First-principles data

[GGA-PBE] Al2 Nb1 O8 Ta1 (Cm): electron band mass = 1.54 m_0
[GGA-PBE] HfZr2Se6 (R-3), sheet, 2 layers: electron band mass = 0.37 m_0
[r²SCAN] AgSbS3 (C2/m): electron band mass = 0.27 m_0
[GGA-PBE] Hg3 Mg3 S5 Se1 (Cm): electron band mass = 0.10 m_0
[DFT-LDA] Mg1 S1 Se4 Zn4 (R3m): electron band mass = 0.10 m_0
[GGA-PBE] As1 O7 Sb1 Si1 (P63): electron band mass = 0.50 m_0
[GGA-PBE] Ti2N2O (Cmc21): electron band mass = 0.94 m_0
[PBE+D3] Br2 Cl3 Cs2 I1 Pb2 (Fmmm): electron band mass = 0.21 m_0